Calculated properties

Formula	Space group	Method	Remark	Energy relative to the composition-weighted average of Y4As3Sb and Y4P3Sb in their Cmmm forms [meV atom⁻¹]
ordered YAs0.5P0.25Sb0.25	Cmmm, orthorhombic	vdW-DF-C09	doubtful: it includes the strain energy of another functional's geometry	-8.400
ordered YAs0.25P0.5Sb0.25	Cmmm, orthorhombic	DFT-HSE06	doubtful: it includes the strain energy of another functional's geometry	16.90